Calculated properties

According to rev-vdW-DF2, Zn3HgCdPbSe6 in Cm, No. 8 has a calculated band gap of 0.93 eV.